Simulation summary

At the SevenNet-0 (machine-learned potential) level, triclinic ordered LiAlSi0.5Ge1.5O6 [P1, No. 1] shows a formation energy of -2.29 eV per atom.

According to PET-MAD-S 1.6+D3(BJ) (machine-learned potential), Li3NbS4 [P-43m] has a formation energy of -1.33 eV per atom.

At the DFT-LDA level, tetragonal FeNi2 [I4/mmm, No. 139] (remark: doubtful: it includes the strain energy of another functional's geometry) shows a formation energy of 0.01 eV per atom.

At the WC level, ScInGa2O6 [R3] shows a formation energy of -2.24 eV per atom.

At the r2SCAN meta-GGA level, BaSrHfTiO6 [Pmmm] shows a formation energy of -3.52 eV per atom.

At the r2SCAN meta-GGA level, rhombohedral Ba2PCl [R-3m, No. 166] (remark: doubtful: it includes the strain energy of another functional's geometry) shows a formation energy of -1.94 eV per atom.

At the GGA-PBE level, rhombohedral Sn3PtSe8 [R-3m, No. 166] (remark: doubtful: it includes the strain energy of another functional's geometry) shows a formation energy of -0.35 eV per atom.

At the vdW-DF2 level, Janus SnSSe [P3m1] (remark: doubtful: it includes the strain energy of another functional's geometry) shows a formation energy of -0.24 eV per atom.

According to GGA-PBE, tetragonal CoCuAl2 [P4/mmm, No. 123] has a formation energy of -0.41 eV per atom.

According to SevenNet-l3i5 (machine-learned potential), orthorhombic CrNiTe2 [Imm2, No. 44] has a formation energy of -0.14 eV per atom.

According to PET-OMat-S (machine-learned potential), orthorhombic ordered Al0.5In1.5SbBi [Fmm2, No. 42] (remark: doubtful: it includes the strain energy of another functional's geometry) has a formation energy of 0.07 eV per atom.

At the r2SCAN meta-GGA level, InGaAlSbAs2 [Pm] shows a formation energy of -0.36 eV per atom.

At the WC level, cubic ordered RbCd0.5Hg0.5F3 [Fm-3m, No. 225] shows a formation energy of -2.18 eV per atom.

At the PET-OMAD-S (machine-learned potential) level, zinc-blende hafnium(IV) carbide [F-43m, No. 216] shows a formation energy of -0.24 eV per atom. Measurements on HfC (cubic face-centered, Fm-3m) find a formation enthalpy of -55 kcal/mol.

According to PET-OMAD-S (machine-learned potential), GaAlS3 [Cm] has a formation energy of -0.84 eV per atom.

At the SevenNet-l3i5 (machine-learned potential) level, monoclinic Co2NiSn2S2 [C2/m, No. 12] shows a formation energy of -0.38 eV per atom.